First-principles data

Crystal  Space group  Functional  Average volume per atom [Å³/atom]
Pb6S2SeTe3  C2/m, monoclinic  r2SCAN+rVV10  30.5